First-principles data

Pd4Cu5 [I4/mmm, No. 139], (110) face, 22.6 Å thin film by DFT-r2SCAN => average nearest-neighbor distance 2.596 angstrom, film thickness (nucleus to nucleus) 21.06 angstrom, shortest nearest-neighbor distance 2.570 angstrom
K2Li3Br5 [C2/m, No. 12], (010) face, 4.2 Å thin film by DFT-HSE06 => average nearest-neighbor distance 2.601 angstrom, film thickness (nucleus to nucleus) 3.917 angstrom, shortest nearest-neighbor distance 2.431 angstrom